When Dion–Jacobson LaNb2O7Rb (Imma) is calculated with r²SCAN+rVV10, the magnetic moment is 0.0 μ_B/atom.

We ran r2SCAN on hexagonal ordered In0.25Ga0.75Se (P6_3mc) and found that its bulk elastic modulus is 22 GPa.

When monoclinic ordered Mg0.8Zn0.2O (C2/m) is calculated with r²SCAN+rVV10, the lattice contribution to the thermal conductivity along a at 300 K (Boltzmann transport, r2SCAN functional) is 16.85 W m-1 K-1, the component of the lattice thermal conductivity tensor along b at 300 K (DFT-r2SCAN, BTE) is 22.99 W m-1 K-1, the lattice thermal conductivity κL in the c direction at 300 K from the phonon BTE with the r2SCAN functional is 15.04 W m-1 K-1, the cutoff MFP giving half of the total lattice thermal conductivity at 300 K by the BTE with the r2SCAN meta-GGA is 57.0 nm, the isotopically pure average lattice thermal conductivity at 300 K (r2SCAN, BTE) is 18.30 W m-1 K-1 and the 4-phonon to total scattering rate ratio for heat-carrying modes (phonon BTE, r2SCAN, 300 K) is 7.4 %.

We ran r2SCAN on the rhombohedral Fe6Ge4Li (0001) surface (R-3m) and found that its surface energy per unit area is 1.4 J/m².

We ran r²SCAN+rVV10 on the monoclinic AgGaSeTe (221) surface (Cc) and found that its surface energy per unit area is 0.5 J/m².

We ran r²SCAN, harmonic on monoclinic AsGe2Hg2P3 (C2) and found that its lowest optical phonon frequency ω_opt(Γ) in r2SCAN (< 0 if imaginary) is 35 cm-1, its highest Γ-point phonon frequency without LO-TO splitting (r2SCAN) is 371 cm-1, its ω_min at cell-doubling q-points (r2SCAN, negative if imaginary) is 27 cm-1, its frequency of the leading phonon instability in r²SCAN (negative, 0 if no mode is unstable) is 0 cm-1, its ω_max (r2SCAN) is 372 cm-1 and its average phonon frequency (r2SCAN) is 194 cm-1.

When trigonal AlSe3Si (P-31m) is calculated with r²SCAN+rVV10, the shear modulus of elasticity is 21 GPa and the elastic modulus (E) is 54 GPa.

When Li3Co3Ge6O16 (P21) is calculated with HSE06, on the structure from r²SCAN+U, the high-frequency relative permittivity is 4.04.

When tetragonal ordered Sr0.8Ca0.2Te (I4/m) is calculated with r²SCAN+rVV10, the magnetic moment is 0.0 μ_B/atom.

When rhombohedral AlCdSbTe (R3m) is calculated with DD-r²SCANH with spin-orbit coupling, the calculated electronic band gap is 1.8 eV.

We ran r2SCAN on the (10-14) surface of Sc2N (R-3m) and found that its vacuum work function is 2.7 eV.

We ran G0W0@r²SCAN on α-Bi2O3 (P2_1/c) and found that its calculated lowest direct QP bandgap (G0W0, before subtracting the exciton binding energy) is 3.66 eV.

We ran r²SCAN+rVV10 on the orthorhombic CuHf (130) surface (Cmcm) and found that its surface energy per unit area is 2.1 J/m².

In experiments on MgMoO4 (C2/m), the formation enthalpy is -1400.8 kJ/mol (298 K). We ran HSE06 on β-MgMoO4 (C2/m) and found that its ΔEf is -2.3 eV atom⁻¹.

We ran Boltzmann equation in r²SCAN on monoclinic Lu2O6W (P2/c) and found that its coherence fraction κC/(κP + κC) at 300 K from r2SCAN BTE calculations is 9.65 %, its κ_lat along the lowest-conductivity axis (T = 300 K, r²SCAN) is 4.38 W m-1 K-1, its r2SCAN BTE mode-averaged phonon linewidth normalized by frequency at 300 K is 1.95 % and its r2SCAN BTE lattice thermal conductivity at 300 K, averaged over x, y and z is 5.10 W m-1 K-1.

When cubic Gd3MgO (Pm-3m) is calculated with Boltzmann equation in r²SCAN, the coherence fraction κC/(κP + κC) at 300 K from r2SCAN BTE calculations is 1.11 % and the mean relative phonon linewidth at 300 K (r2SCAN) is 1.1 %.

When the (10-12) surface of Ni4Nb2O9 (P-3c1) is calculated with r²SCAN+U, the ionization potential is 6.6 eV.

We ran r²SCAN+rVV10 on monoclinic F8In2Mg (C2/m) and found that its D_calc is 5.07 g/cm3, its E_hull (compound itself excluded from the hull) is 18 meV per atom and its cohesive energy Ec is 4.37 eV atom⁻¹.

We ran r²SCAN+rVV10 on the 1T-GeTe2 (10-11) surface (P-3m1) and found that its surface energy per unit area is 0.3 J/m².

We ran HSE06 on monoclinic MoO33Ta12 (C2) and found that its ΔEf is -2.9 eV atom⁻¹.

We ran r²SCAN, without spin-orbit coupling, over all directions on tetragonal O4SnSr2 (P4_2/ncm) and found that its average electron effective mass is 0.41 mₑ.

When tetragonal BaPd2Sb2 (P4/nmm) is calculated with r2SCAN, the average volume per atom is 25 Å³ per atom.

We ran r2SCAN on Rb2Cd(CO3)2 (R-3m) and found that its shear modulus of elasticity is 14 GPa and its elastic modulus (E) is 38 GPa.

When the tetragonal AgAl2CuS4 (132) surface (I-4) is calculated with r²SCAN+rVV10, the surface energy per unit area is 0.8 J/m².

When Mn5Si3-type Si3Ti5 is calculated with r2SCAN, the r2SCAN square-wire resistivity ρ (w = 8 nm, T = 300 K, any SOC correction included) is 38.8 μΩ-cm, the Drude relaxation time at 300 K (r2SCAN, with any spin-orbit correction) is 16.1 fs, the electrical resistivity due to phonon scattering at 77 K in the Ziman approximation, using r2SCAN with any correction for spin-orbit interaction is 4.95 μΩ-cm, the r2SCAN plasma energy including any spin-orbit correction is 2.56 eV, the temperature coefficient of resistivity (TCR) due to electron-phonon scattering at 300 K is 0.392 % per K and the ratio of worst-direction to best-direction resistivity in r2SCAN, after any SOC correction is 2.04.

When orthorhombic Cu3Th (Cmcm) is calculated with vdW-DF-cx, the magnetic moment is 0.0 μ_B/atom.

When orthorhombic AlLa (Cmcm) is calculated with r²SCAN, for the best-conducting or the mean polarisation (remark: above a zero of ε1 at 0.54 eV that is too damped to count), the first plasmon energy Ep (best-conducting or mean polarisation) is 12.10 eV.

When the (210) surface of Ca2InPN4 (Pmn21) is calculated with r2SCAN, the surface energy per unit area is 0.9 J/m².

When the tetragonal OPb2Se (103) surface (P4/nmm) is calculated with r2SCAN (remark: perhaps lowered by a distortion), the surface energy per unit area is 0.2 J/m².

When tetragonal InZr (P4/mmm) is calculated with r2SCAN, the intrinsic resistivity at 300 K is 15 μΩ-cm.

We ran Boltzmann equation in r²SCAN on olivine-type Mg2S4Sn and found that its coherence fraction κC/(κP + κC) at 300 K from r2SCAN BTE calculations is 10.68 %, its κL anisotropy (max/min) at 300 K from the r²SCAN phonon BTE is 1.82, its 300 K lattice thermal conductivity (LTC) in the lowest-κ direction from r2SCAN Boltzmann transport calculations is 1.91 W m-1 K-1, its r2SCAN BTE mode-averaged phonon linewidth normalized by frequency at 300 K is 2.23 %, its r2SCAN BTE lattice thermal conductivity at 300 K, averaged over x, y and z is 2.74 W m-1 K-1 and its average lattice thermal conductivity at 300 K for a grain size of 20 nm (r2SCAN) is 1.28 W m-1 K-1.

When Hf3Co8Zn (R3m) is calculated with r2SCAN, the average volume per atom is 13 Å³ per atom.